First-principles data

## Ti5Pb (space group Cmmm)
LDA results
density of states within about 0.2 eV of the Fermi energy: 1.298 states/eV per atom

## AsSeTlZn (space group R3m, No. 160)
PBEsol results
remark: without LO-TO splitting
maximum zone-center phonon frequency (no LO-TO splitting): 219 cm^-1

## CuPt (space group R-3m, No. 166)
r2SCAN results
density of states within about 0.2 eV of the Fermi energy: 0.477 states/eV per atom
avg. Fermi velocity vF: 6.956 10⁵ m/s

## C₂MgO₆Pb (space group R-3, No. 148), fixed BaMgC₂O₆ cell
HSE06 results
lowest zone-center optical phonon frequency (negative if imaginary): 70.18 cm^-1